Computed values

## PtSnMoS₆ [No. 156]
rev-vdW-DF2 results
electronic density of states near the Fermi level (within about 0.2 eV): 0.170 states/eV per atom